## monoclinic HfO$_{2}$($\bar{1}$11) fluorinated to 18.3 F atoms/nm², surface Hf atom (bonded to 3 O and 4 F, and to O of the adsorbate; 2.2 Å below the adsorbate-free surface's top heavy atom) beside intact adsorbed O3, θ = 0.76 nm⁻²
r2SCAN+rVV10 results
remark: the surface is metastable, as it has a lower form
minimum Hf–O bond length: 1.96 Å
d$_{max}$(Hf–O): 2.26 Å
minimum Hf–F bond length: 2.04 Å
d$_{max}$(Hf–F): 2.37 Å
substrate–adsorbate bond distance d(Hf–O): 2.60 Å